| Crystal | System | Method | Remark | Core-level C 1s binding-energy shift (relative to C bonded to 2 F in gaseous CF2) [eV] |
|---|---|---|---|---|
| amorphous SiO₂ bearing 4.1 silicon-bound CH₃ groups per square nanometer | C atom (in CHF2; bonded to H and 2 F, and to C of the surface) of reacted CF2 (turned into CHF2 (with H from the slab, on C)), 0.69 nm⁻² coverage | PBEsol ΔSCF on r²SCAN+rVV10 geometries | not checked against measurements; one small patch, and a learned potential made the glass; other products may be lower | -3.68 |